Calculated properties

tetragonal Ti4Al5 [I4/mmm]; DFT (r2SCAN); worst-axis ρ0λ 29.2 ×10⁻¹⁶ Ω m²
tetragonal LaPdAgSi2 [I-4m2]; DFT (r2SCAN); worst-axis ρ0λ 16.8 ×10⁻¹⁶ Ω m²
rhombohedral Pd3Au2Sn2 [R-3m]; DFT (r2SCAN); worst-axis ρ0λ 13.8 ×10⁻¹⁶ Ω m²
orthorhombic LaNiNb2N4 [Cmcm]; DFT (r2SCAN); worst-axis ρ0λ 432 ×10⁻¹⁶ Ω m²
orthorhombic Rb3CdPb4 [Pmmn]; DFT (r2SCAN); worst-axis ρ0λ 353 ×10⁻¹⁶ Ω m²
tetragonal Sr2Pd3GaAl4 [P-4m2]; DFT (r2SCAN); worst-axis ρ0λ 27.3 ×10⁻¹⁶ Ω m²
La2Cu4ZnSi3 [P-4m2]; DFT (r2SCAN); worst-axis ρ0λ 21.9 ×10⁻¹⁶ Ω m²
ScTiN2 [R-3m]; DFT (r2SCAN); worst-axis ρ0λ 9.90 ×10⁻¹⁶ Ω m²
IrZn [C2/m]; DFT (r2SCAN); worst-axis ρ0λ 29.8 ×10⁻¹⁶ Ω m²
Y4TlIn3 [P4/mmm]; DFT (r2SCAN); worst-axis ρ0λ 26.6 ×10⁻¹⁶ Ω m²
orthorhombic HoNiGe3 [Cmmm]; DFT (r2SCAN); worst-axis ρ0λ 51.8 ×10⁻¹⁶ Ω m²
hexagonal Sc6CoIn2 [P-62m]; DFT (r2SCAN); worst-axis ρ0λ 57.3 ×10⁻¹⁶ Ω m²; transport spin polarisation 11 %